First-principles data

[WC] Sc₄Ga₃AlN₈ (space group #8): harmonic average of the effective mass of holes over crystal directions = 0.617 mₑ
[PBE0@PBE] BN (boron nitride), two-dimensional structure: electron affinity χ = 0.68 eV
[PBEsol] wurtzite gallium arsenide, (101̄0) facet, film thickness 14.0 Å (remark: doubtful: it includes the strain energy of another functional's geometry): γ_surf = 0.59 J/m²; vs lab value: GaAs (F-43m): surface energy = 0.87 J/m² ((110) face, fracture energy, fracture experiments)
[PBE] SrMn₂As₂ (space group #164), (112̄0) facet, film thickness 4.0 Å (remark: not the ground state): work function Φ = 3.39 eV
[PBE+D3] InGaO₃ (space group #148), (0001) facet, film thickness 9.3 Å: calculated energy gap = 2.07 eV; vs lab value: bulk InGaO3 (β-Ga2O3 type, C2/m): band gap = 3.3 eV (approximate)
[PBEsol] LaYO₃ (lanthanum yttrium oxide), film with its surfaces parallel to the (010) planes, ca. 8 Å thick, in the ordered crystal's own setting, outermost La sites occupied by Lu: IP = 4.61 eV
[r2SCAN] diamond-cubic germanium: near-Fermi-level density of states (DOS, window half-width ≈ 0.4 eV) = 0.016 states/eV per atom
[PBE] InGaAlN₃ (space group #156), (112̄0) facet, film thickness 6.6 Å: IP = 5.41 eV